Calculated properties

[HSE06 on r2SCAN geometries] amorphous In-Zn-O with In:Zn = 1:3, Zn atom (bonded to 4 O and 1 H; to 5 O without the defect; 2.13 Å from the defect) at an O vacancy holding two H (charge 0; as two H on metals; the missing O was bonded to 1 In and 3 Zn; nearest metals In at 2.0 Å, Zn at 2.1 Å, Zn at 2.1 Å, Zn at 2.3 Å and In at 3.3 Å) (remark: such values missed their lab check; a learned potential made the glass): ⁶⁷Zn quadrupole coupling C_Q (eQV_zz/h) = -19.9 MHz
[a mean-field microkinetic model on RPBE//rev-vdW-DF2 (worse than guessing on published processes)] ruthenium thermal ALD on the Ru(10-15) surface by alternating Ru(Me-amd)2(CO)2 and SiH4 pulses, doses: 10 Pa for 2 s then 100 Pa for 10 s, with 5 s purges, Me-amd: N,N'-dimethylacetamidinate (remark: this model missed its lab check; every site acts as a step edge in the model; the precursor already loosens a ligand as it lands; the model has no sink for the precursor's carbon, so any that stays limits growth; saturation is unsure, as dense layers rebuild the surface; unlimited, CVD-like growth from an endless supply of gas, with solid Ru2Si3 favoured; not yet steady): net GPC (Ru, 200 °C) = 2.6 atoms/nm², net GPC (Ru, 400 °C) = 0.28 atoms/nm²
[r²SCAN] zinc-blende GaP (F-43m), interstitial P, charge -1, C2 symmetry: d(P–P) at the defect (64-site cell, 1 k-point) = 2.161 Å, total spin magnetic moment = 0 Bohr magnetons
[PBE0-D3(BJ)//ωB97X-D3(BJ)] protolytic ligand substitution of TaI5(g) with HN(CH3)2(g) that produces Ta(N(CH3)2)I4(g) and releases HI(g) (remark: the same calculation in ωB97M-V missed its lab check on activation energies; part of the path wasn't followed, so the barrier may be higher): enthalpy change at 298 K from the separated reactants to the singlet activated complex of step 1 of 2 = 12.1 kJ/mol
[HSE06] wurtzite aluminum nitride, Zn substituting for Al, charge +1, spin 1, about Cs symmetry, nucleus: Al with 4 N at 1.87 to 1.91 Å, 1.91 Å from the atom with the most spin, mean of 3 alike: ²⁷Al CQ = 4.77 MHz, quadrupole asymmetry parameter = 0.44, net unpaired spin inside the atomic Voronoi polyhedron = -0.002 electrons, s-projected spin magnetization within the atom's PAW sphere = -0.003 electrons, integrated p spin density inside the atomic PAW sphere = -0.003 electrons, integrated d spin density inside the atomic PAW sphere = 0.003 electrons
[r²SCAN] monoclinic zirconia, Si substituting for Zr adjacent to Ge substituting for Zr, charge -2, C1 symmetry, local vibrational mode: the 2nd highest of 3 (remark: its lab check passed, but had no case like this; the structure may be metastable in r2SCAN): Δω_harm (²⁸Si→³⁰Si at defect Si) = -9.3 cm^-1
[r2SCAN+rVV10] pristine m-HfO2(-111) surface, band of the symmetric C-H stretch of CH3 bonded to Si (the higher in wavenumber of 2 such; 2 modes per cell) at the reacting site after the step SiMe3Cl → SiMe3* + Cl*, 1.3 nm² cell (remark: the product may have lower forms): mean internuclear distance r of the bonds taking part in the stretch = 1.095 Å, axial component of the bond's Cartesian interatomic force constant = 29.9 eV/Å²
[r2SCAN+rVV10//rev-vdW-DF2] surface reaction between Al(CH3)3* and RhCl(CO)2* giving Al(CH3)3Cl* and Rh(CO)2* on rhodium (100) (remark: this method puts whole depositions too far uphill): energy of reaction with all species adsorbed separately = 1.23 eV
[HSE06] rutile tin dioxide (P4_2/mnm, no. 136), Y substituting for Sn, charge 0, spin 1/2, about Cs symmetry, nucleus: Sn with 6 O at 1.99 to 2.14 Å, 2.14 Å from the atom with the most spin (remark: the isotropic part lacks core polarization): principal ¹¹⁹Sn hyperfine coupling constant of smallest magnitude = 112 MHz, intermediate-magnitude principal component of the tin-119 hyperfine interaction = 117 MHz, A(¹¹⁹Sn) principal value (largest in magnitude) = 128 MHz
[r2SCAN+rVV10//rev-vdW-DF2] bond scission in Al(C2H5)3* to give Al(C2H5)2* and C2H5* on the RhAl(110) slab terminated by Al and Rh and precovered with rhodium at 15.8 atoms/nm², 1.01 nm² cell (remark: the same calculation in rev-vdW-DF2 missed its lab check on clean surfaces' barriers; an adsorbed state may be short-lived; it may split as it lands): Ea from the adsorbed reactant = 0.14 eV
[transition-state theory on rev-vdW-DF2//r2SCAN+rVV10] amorphous Al2O3 with 7.2×10¹⁴ OH/cm², reaction O-H* + TiCl4 → O-TiCl3* + HCl (first ligand exchange), 1.11 nm² cell (remark: r2SCAN+rVV10 missed its lab check on barriers; a lower path may exist; one patch of a glass that a learned potential made; other bonds change too): log10 of the rate constant in s⁻¹ from the adsorbed state at 100 °C = 7.4, log10 of the rate constant in s⁻¹ from the adsorbed state at 200 °C = 8.6, log10 of the rate constant in s⁻¹ from the adsorbed state at 300 °C = 9.4, log10 of the rate constant in s⁻¹ from the adsorbed state at 400 °C = 10.0
[rev-vdW-DF2] reaction Al(N(CH3)2)2(CH3)* → Al(N(CH3)2)(CH3)* + N(CH3)2* on Al-terminated Al3Ti(110) precovered with 8.6 C per nm², 1.4 nm² cell (remark: the layer has a lower arrangement that the search missed; the surface itself rearranges; counts from the reactant's rearranged layer; may include a further rebuilding of the surface): d(Al–N) at the transition state for the bond being cleaved = 3.06 Å, TS imaginary mode frequency with a frozen slab (absolute value) = 92 cm^-1, E_ZPE(TS) − E_ZPE(IS) = -0.06 eV
[r2SCAN+rVV10//rev-vdW-DF2] reaction Mo(CH2CHCH2)Cp(CO)2* → Mo(CH2CCH2)Cp(CO)2* + H* on Mo(321) precovered with 10.8 NH per nm², 1.67 nm² cell (remark: the same calculation in rev-vdW-DF2 missed its lab check on clean surfaces' barriers; an adsorbed state may be short-lived; it may split as it lands): Ea from the adsorbed reactant = 1.16 eV
[LAK ΔSCF on r2SCAN geometries] amorphous Ga-Zn oxide (Ga:Zn = 1:1), Zn atom (neighbours O at 1.89, 1.92, 2.06 and 2.48 Å; nearest metal Ga at 2.90 Å; 3.07 Å from the defect) at an O vacancy (charge +2; the missing O was bonded to 1 Ga and 3 Zn; nearest metals Ga at 2.2 Å, Zn at 2.7 Å, Zn at 2.8 Å, Zn at 2.8 Å and Zn at 3.1 Å) (remark: not checked against measurements; a learned potential made the glass; includes a lasting rearrangement of the glass; without the cell's charged background, about 0.2 eV higher per unit of positive charge): core-electron binding energy shift ΔCEBE of Zn 2p from the Zn mean in the defect-free film = 0.66 eV
[LAK with a full core hole on r2SCAN geometries] amorphous In-Ga-O with In:Ga = 1:2, O atom (neighbours Ga at 1.86 Å (which has 4 O), Ga at 1.90 Å (5 O), In at 2.07 Å (5 O); 3.8 Å from the defect) at an O vacancy (charge 0; the missing O was bonded to 1 In and 2 Ga; nearest metals Ga at 1.7 Å, In at 1.8 Å, Ga at 2.4 Å, Ga at 3.4 Å and Ga at 3.4 Å) (remark: such values missed their lab check; a learned potential made the glass; it may ionize in a larger cell): O K-edge XAS onset shift vs. the same atom in the defect-free structure = 0.34 eV, O K-edge absorption centroid shift relative to the same atom without the defect = -0.19 eV
[r2SCAN+rVV10] HfO2:(Sr,Ta) in the polar Pca2₁ phase, on 3.12% and 6.25% of cation sites respectively, stress-free, one quasi-random Hf29Ta2SrO64 cell, uniform polarization reversal with oxygen crossing the cation planes, through Pbcm (remark: this method missed its lab check; real films switch at far lower fields): intrinsic switching field from the maximum slope of the energy path, forward = 18.1 MV/cm, Ec,int from the path's maximum slope, backward direction = 18.8 MV/cm
[r²SCAN] amorphous In2O3 (a-In2O3), O atom (bonded to 3 In; 2.05 Å from the defect) at interstitial H (charge +1; as a hydroxyl; nearest metals In at 2.6 Å, In at 2.7 Å, In at 3.1 Å, In at 3.3 Å and In at 3.4 Å) (remark: such values missed their lab check; a learned potential made the glass; includes a lasting rearrangement of the glass): ¹⁷O quadrupole coupling constant (C_Q) = 4.09 MHz, η (EFG) = 0.73
[DD-PBE0 on HSE06 geometries] hexagonal La2O3 (P-3m1), Zr on La's site next to interstitial H, charge +1, spin 1/2, about C1 symmetry, nucleus: La with 7 O at 2.34 to 2.84 Å, 4.78 Å from the atom with the most spin (remark: this charge is never the stable one): net unpaired spin inside the atomic Voronoi polyhedron = 0.005 electrons
[HSE06 on r2SCAN geometries] gallium arsenide (F-43m, no. 216), interstitial H at the As core of the vacancy-type Frank partial dislocation, Burgers vector 1/3⟨111⟩, line along ⟨110⟩, fault plane (111), lowest core structure found, one defect per 16.0 Å of line (remark: the same calculation in r2SCAN missed its lab check in Si; the clean core has a lower form, which was corrected for; includes the potential of a charged line, which depends on the cell): defect–dislocation binding energy at EF = EV + 0.26 eV, positive for attraction = 1.46 eV, defect–dislocation binding energy at EF = EV + 1.22 eV, positive for attraction = 1.65 eV
[optB88-vdW//rev-vdW-DF2] reaction Pt(acac)2(g) + 23 O3(g) → Pt(s) + 10 CO2(g) + 23 O2(g) + 7 H2O(g), acac: acetylacetonate (remark: this method missed its lab check, putting depositions too far uphill): ΔE_rxn (electronic) = -79.41 eV, reaction free energy ΔG(T = 200 °C, pi = 1 bar for each gas) = -90.16 eV, reaction free energy ΔG(T = 300 °C, pi = 1 bar for each gas) = -92.46 eV, reaction free energy ΔG(T = 400 °C, pi = 1 bar for each gas) = -94.70 eV
[LDA on PBEsol geometries] Ru36W54C10 (amorphous), melt-quenched (remark: a learned potential made the glass): N(EF) = 0.71 states/(eV atom)
[r²SCAN] amorphous In-Ga-O with In:Ga = 3:1, O atom (bonded to 3 In; 3.75 Å from the defect) at an O vacancy (charge +2; the missing O was bonded to 3 In and 1 Ga; nearest metals Ga at 2.0 Å, In at 2.3 Å, In at 2.7 Å, In at 2.8 Å and In at 3.1 Å) (remark: not checked against measurements; a learned potential made the glass; without the cell's charged background, about 0.2 eV higher per unit of positive charge; with the core hole its sign may differ): initial-state O 1s binding energy relative to the average for oxygen in the defect-free film = -0.50 eV, initial-state contribution to the O 1s binding energy shift, referenced to the same atom with no defect present = -0.11 eV
[PBEsol] Cl interface diffusion at the Rh(111) ∥ β-Si3N4(0001) CSL interface, matched at 25:3 surface cells, rotated by 30°, Si3N4 strained by 2% and 2% (remark: the same calculation in r2SCAN missed its lab check; an idealized interface): relative energy of substitutional Cl, referenced to the most stable Cl state there = 0.00 eV, relative energy of the substitutional Cl–vacancy pair on Rh sites, referenced to the most stable Cl state there = 0.08 eV, energy of the Cl interstitial/interstitialcy relative to the lowest-energy Cl configuration there = 0.43 eV
[optB88-vdW//rev-vdW-DF2] reaction SiH3N(CH3)2* → SiH2N(CH3)2* + H* on Si-terminated IrSi(011) (axes b < a < c) precovered with 2.5 CH2CHCH2 per nm², 1.57 nm² cell (remark: the same calculation in rev-vdW-DF2 missed its lab check on clean surfaces' barriers; the layer rearranges into a higher form than its reference, and a lower one may exist; it may split as it lands): Ea from the adsorbed reactant = 0.15 eV